Computed values

Tl2SiS3 (C2/m); r2SCANh; calculated energy gap 2.79 eV [experiment: Tl2SiS3 (P-1): band gap 2.6 eV]
Fr4SnTe2Se (Cm); hybrid DFT (HSE06); calculated energy gap 2.40 eV